We ran PBEsol+D3(BJ) on Cd3Zn3S4Se2 (space group Cm) (remark: doubtful: it includes the strain energy of another functional's geometry) and found that its enthalpy of formation is -0.65 eV/atom.
We ran vdW-DF3-opt1 on a cobalt phosphosulphide(100) slab (space group P21/c, no. 14) (t_film = 10.7 Å) and found that its conduction band minimum below the vacuum level is 4.94 eV.
When an Al atom occupying a Si lattice site (AlSi) in Co2HfSi2 (space group I4/mmm, no. 139) (1 in every 10 substituted) is calculated with DFT (r2SCAN), the N(E) within ~0.4 eV of EF is 0.471 states/eV per atom.
We ran DFT (r2SCAN) on the (010) surface of Ba2IrO3 (space group Immm) (8.0 Å film) and found that its mean nearest-neighbour distance is 2.176 Å, its film thickness (nucleus to nucleus) is 6.148 Å and its shortest interatomic distance is 1.943 Å.